Simulation summary

r²SCAN+rVV10 gives rhombohedral ScTl2SbSe4 (01-18) (R-3m) a γ_surf of 0.4 J/m².